DFT results

- cubic Fe11 Si5 (Pm-3m): PBEsol+DMFT largest lasting moment of a d shell in the paramagnet 2.373 μB, largest instantaneous moment of a d shell 2.628 μB
- tetragonal dinickel boride (I4/mcm), point defect Sc_Ni, 1/16 substitution: PBEsol+DMFT largest lasting moment of a d shell in the paramagnet 0.080 μB, largest instantaneous moment of a d shell 1.044 μB
- orthorhombic dicalcium cuprate (Immm), point defect P_Cu, 1/5 substitution: PBEsol+DMFT largest lasting moment of a d shell in the paramagnet 0.720 μB, largest instantaneous moment of a d shell 0.909 μB
- V4CP2N (P-3m1), neutral N vacancy, 32-atom cell: PBEsol+DMFT largest lasting moment of a d shell in the paramagnet 0.210 μB, largest instantaneous moment of a d shell 1.840 μB
- tetragonal Au2 Ti1 (I4/mmm), (101) face, 12.7 Å thin film: PBEsol+DMFT largest lasting moment of a d shell in the paramagnet 0.528 μB, largest instantaneous moment of a d shell 1.711 μB, mass enhancement of the quasiparticles 1.446
- rhombohedral Co1 Fe4 Ga2 (R-3m): PBEsol+DMFT largest lasting moment of a d shell in the paramagnet 1.921 μB, largest instantaneous moment of a d shell 2.387 μB
- NbCrN (P4/nmm), P substituting for N, 1 in 8: PBEsol+DMFT largest lasting moment of a d shell in the paramagnet 0.158 μB, largest instantaneous moment of a d shell 1.957 μB
- tetragonal Co2 Pt1 Ti1 (P4/mmm): PBEsol+DMFT largest lasting moment of a d shell in the paramagnet 0.322 μB, largest instantaneous moment of a d shell 1.595 μB